Computed values

Q: What does HSE give for the (100) facet of PdCuIn<sub>4</sub> in No. 97 (9.9 Å thick layer) (remark: doubtful)?
A: The electron work function is 3.73 eV.

Q: What does r²SCAN give for the (001) surface of Hf2CN in I41/amd (9.1 Å film) (remark: doubtful)?
A: The electron work function is 2.80 eV.